DFT results

r2SCAN+rVV10 gives vacancy-compensated La-doped Hf0.5Zr0.5O2 in the antipolar Pbca structure, 6.25% La on cation sites, 1.56% V_O on O sites (clamped to the polar phase's (111) plane at -3% biaxial strain, in its own lowest orientation, one quasi-random Hf15Zr15La2O63 cell) an effective coordination number of La of 6.4, a mean bond distance of La to its bonded neighbours of 2.357 Å, an effective coordination number of Hf of 6.7, a mean bond distance of Hf to its bonded neighbours of 2.112 Å, an effective coordination number of Zr of 6.6 and a mean bond distance of Zr to its bonded neighbours of 2.123 Å.
r2SCAN+rVV10 gives La-doped tetragonal (P42/nmc) HfO2 with La on 6.25% of cation sites and compensating vacancies on 1.56% of O sites (clamped to the polar phase's (111) plane at -1% biaxial strain, in its own lowest orientation, one quasi-random Hf30La2O63 cell) (remark: the tetragonal cell is distorted, and is tetragonal only on average) an effective coordination number of La of 7.9, a mean bond distance of La to its bonded neighbours of 2.446 Å, an effective coordination number of Hf of 6.6, a mean bond distance of Hf to its bonded neighbours of 2.131 Å, an effective coordination number of O of 3.3 and a mean bond distance of O to its bonded neighbours of 2.140 Å.
r2SCAN+rVV10 gives a rutile cell of 8 TiO2 formula units with 1 Ti replaced with La and 1 Li inserted interstitially (lowest arrangement found, stress-free, space group P1) (remark: not checked against measurements; the rutile cell is partly reconstructed) an effective coordination number of La of 6.2, a maximum displacement d_max of La from its ideal site of 0.36 Å, a maximum displacement d_max of O from its ideal site of 0.62 Å, an average Li–ligand bond length of 1.965 Å, a length of the shortest bond to any lithium atom of 1.886 Å and an effective coordination number of Li of 4.3.
r2SCAN+rVV10 gives monoclinic (P21/c) HfO2 with La on 12.5% of the cation sites and compensating vacancies on 3.12% of the O sites (clamped to the polar phase's (001) plane at 0% biaxial strain, in its own lowest orientation, one quasi-random Hf28La4O62 cell) an effective coordination number of La of 6.6, a mean bond distance of La to its bonded neighbours of 2.390 Å, an effective coordination number of Hf of 6.5, a mean bond distance of Hf to its bonded neighbours of 2.121 Å, an effective coordination number of O of 3.2 and a mean bond distance of O to its bonded neighbours of 2.133 Å.
r2SCAN+rVV10 gives (La, Ga)-codoped Hf0.5Zr0.5O2 in the antipolar Pbca structure (3.12% and 3.12% cation substitution, respectively, with compensating vacancies at 1.56% of O sites) (stress-free, one quasi-random Hf15Zr15LaGaO63 cell) an effective coordination number of La of 6.4, a mean bond distance of La to its bonded neighbours of 2.423 Å, an effective coordination number of Hf of 6.7, a mean bond distance of Hf to its bonded neighbours of 2.127 Å, an effective coordination number of Zr of 6.8 and a mean bond distance of Zr to its bonded neighbours of 2.149 Å.
r2SCAN+rVV10 predicts that La-substituted m-phase Hf0.75Zr0.25O2 (P21/c) with a La cation fraction of 12.5% and a compensating O-vacancy fraction of 3.12% (stress-free, one quasi-random Hf21Zr7La4O62 cell) has an effective coordination number of La of 6.6, a mean bond distance of La to its bonded neighbours of 2.394 Å, an effective coordination number of Hf of 6.5, a mean bond distance of Hf to its bonded neighbours of 2.126 Å, an effective coordination number of Zr of 6.4 and a mean bond distance of Zr to its bonded neighbours of 2.133 Å.
r2SCAN+rVV10 predicts that anatase TiO2 with 1 La for Ti and 1 F for O in 16 formula units (lowest arrangement found, stress-free, space group Pm) (remark: not checked against measurements) has an effective coordination number of La of 5.9, a maximum displacement d_max of La from its ideal site of 0.04 Å, a maximum displacement d_max of O from its ideal site of 0.64 Å and a maximum displacement d_max of F from its ideal site of 0.76 Å.
r2SCAN+rVV10 predicts that Sr2TiO4 in the Ruddlesden-Popper structure with lanthanum on strontium sites and scandium on titanium sites (2 La and 2 Sc in 4 formula units) (lowest arrangement found, stress-free, space group Pc) (remark: not checked against measurements) has an effective coordination number of La of 6.8, a maximum displacement d_max of La from its ideal site of 0.14 Å, an average Ti–ligand bond length of 1.947 Å, a length of the shortest bond to any titanium atom of 1.920 Å, an effective coordination number of Ti of 5.8 and a maximum displacement d_max of Ti from its ideal site of 0.08 Å.
r2SCAN+rVV10 gives SrHfO3 in the perovskite structure with 1 Mg and 2 La substituting for Hf and Sr, respectively, per 8 f.u. (lowest arrangement found, stress-free, space group P1) (remark: not checked against measurements) an effective coordination number of La of 7.5, a maximum displacement d_max of La from its ideal site of 0.33 Å, an average Hf–ligand bond length of 2.076 Å, a length of the shortest bond to any hafnium atom of 2.015 Å, an effective coordination number of Hf of 6 and a maximum displacement d_max of Hf from its ideal site of 0.03 Å.
r2SCAN+rVV10 gives vacancy-compensated 12.5 cation% La-doped ZrO2 in the polar Pca21 structure (3.12% of O sites vacant, layer-by-layer dopant filling of adjoining cation planes stacked along a) (stress-free, Zr28La4O62 cell) (remark: a more distorted form of the stress-free polar phase is lower) an effective coordination number of La of 7.3, a mean bond distance of La to its bonded neighbours of 2.446 Å, an effective coordination number of Zr of 6.4, a mean bond distance of Zr to its bonded neighbours of 2.140 Å, an effective coordination number of O of 3.2 and a mean bond distance of O to its bonded neighbours of 2.153 Å.
r2SCAN+rVV10 predicts that the polar Pca2₁ phase of HfO2 with 6.25 cat.% La and 6.25 cat.% Nb ((001) film at +2% biaxial strain, one quasi-random Hf28La2Nb2O64 cell) has an effective coordination number of La of 6.8, a mean bond distance of La to its bonded neighbours of 2.391 Å, an effective coordination number of Hf of 6.5, a mean bond distance of Hf to its bonded neighbours of 2.141 Å, an effective coordination number of Nb of 5.9 and a mean bond distance of Nb to its bonded neighbours of 2.034 Å.
r2SCAN+rVV10 gives La-doped orthorhombic Pbcn HfO2 with 12.5% of cation sites doped and charge-compensating O vacancies on 3.12% of O sites (stress-free, one quasi-random Hf28La4O62 cell) an effective coordination number of La of 6.7, a mean bond distance of La to its bonded neighbours of 2.403 Å, an effective coordination number of Hf of 6.0, a mean bond distance of Hf to its bonded neighbours of 2.102 Å, an effective coordination number of O of 3.0 and a mean bond distance of O to its bonded neighbours of 2.118 Å.
r2SCAN+rVV10 gives antipolar orthorhombic (Pbca) HfO2 with La on 3.12% of the cation sites and Ta on 3.12% of the cation sites (stress-free, one quasi-random Hf30LaTaO64 cell) an effective coordination number of La of 6.9, a mean bond distance of La to its bonded neighbours of 2.366 Å, an effective coordination number of Hf of 6.8, a mean bond distance of Hf to its bonded neighbours of 2.135 Å, an effective coordination number of Ta of 6.7 and a mean bond distance of Ta to its bonded neighbours of 2.049 Å.
r2SCAN+rVV10 gives monoclinic P21/c HfO2 co-doped with La (12.5%) and W (6.25%) on the cation sublattice (stress-free, one quasi-random Hf26La4W2O64 cell) (remark: the monoclinic phase is strongly distorted) an effective coordination number of La of 6.8, a mean bond distance of La to its bonded neighbours of 2.395 Å, an effective coordination number of Hf of 6.1, a mean bond distance of Hf to its bonded neighbours of 2.109 Å, an effective coordination number of W of 5.6 and a mean bond distance of W to its bonded neighbours of 1.906 Å.
r2SCAN+rVV10 gives tetragonal (P42/nmc) HfO2 with La on 6.25% of the cation sites, Y on 6.25% of the cation sites and compensating vacancies on 3.12% of the O sites (stress-free, one quasi-random Hf28La2Y2O62 cell) (remark: the tetragonal cell is distorted, and is tetragonal only on average) an effective coordination number of La of 7.7, a mean bond distance of La to its bonded neighbours of 2.434 Å, an effective coordination number of Hf of 6.7, a mean bond distance of Hf to its bonded neighbours of 2.139 Å, an effective coordination number of Y of 7.6 and a mean bond distance of Y to its bonded neighbours of 2.316 Å.
r2SCAN+rVV10 gives Hf0.5Zr0.5O2 in the monoclinic P21/c structure, La content 6.25% of cation sites, oxygen-vacancy content 1.56% compensating and 3.12% uncompensated, per oxygen site (stress-free, one quasi-random Hf15Zr15La2O61 cell) an effective coordination number of La of 5.6, a mean bond distance of La to its bonded neighbours of 2.390 Å, an effective coordination number of Hf of 6.4, a mean bond distance of Hf to its bonded neighbours of 2.123 Å, an effective coordination number of Zr of 6.4 and a mean bond distance of Zr to its bonded neighbours of 2.141 Å.
r2SCAN+rVV10 gives antipolar orthorhombic (Pbca) ZrO2 with La on 3.12% of the cation sites and Nb on 3.12% of the cation sites (stress-free, one quasi-random Zr30LaNbO64 cell) an effective coordination number of La of 6.9, a mean bond distance of La to its bonded neighbours of 2.375 Å, an effective coordination number of Zr of 6.8, a mean bond distance of Zr to its bonded neighbours of 2.150 Å, an effective coordination number of Nb of 6.6 and a mean bond distance of Nb to its bonded neighbours of 2.049 Å.
r2SCAN+rVV10 predicts that tetragonal P42/nmc HfO2 with La substituting 3.12% of the cation sites and F substituting 1.56% of the anion sites (stress-free, one quasi-random Hf31LaO63F cell) (remark: the tetragonal cell is distorted, and is tetragonal only on average) has an effective coordination number of La of 7.7, a mean bond distance of La to its bonded neighbours of 2.408 Å, an effective coordination number of Hf of 6.5, a mean bond distance of Hf to its bonded neighbours of 2.133 Å, an effective coordination number of O of 3.3 and a mean bond distance of O to its bonded neighbours of 2.138 Å.
r2SCAN+rVV10 predicts that La/H co-substituted polar orthorhombic ZrO2, La at 6.25% of the cation sublattice and H at 3.12% of the anion sublattice (stress-free, one quasi-random Zr30La2O62H2 cell) has an effective coordination number of La of 7.0, a mean bond distance of La to its bonded neighbours of 2.375 Å, an effective coordination number of Zr of 6.7, a mean bond distance of Zr to its bonded neighbours of 2.145 Å, an effective coordination number of O of 3.3 and a mean bond distance of O to its bonded neighbours of 2.151 Å.